With PBE, we obtain for AuPd(11-20) surface (space group R-3m) (thickness t = 7.0 Å) a work function φ of 4.88 eV.
With PET-MAD-S 1.6 (machine-learned potential), we obtain for zinc-blende GaAs(110) surface (thickness t = 12.2 Å) a surface energy σ of 0.67 J m-2. In experiments on it, the surface energy is 0.76 J/m² (single crystal, (110) face, double cantilever beam).